Simulation summary

At the DD-RSH-CAM level, a substitutional ruthenium impurity at the indium site in cubic ordered In₀.₂₅Al₀.₇₅As in P4̄3m (ordered phase of the alloy) shows a distance from the Ru atom to its nearest neighbour, As (charge -2) of 2.48 Å and a displacement of the Ru atom from the lattice site (charge -2) of 0.00 Å.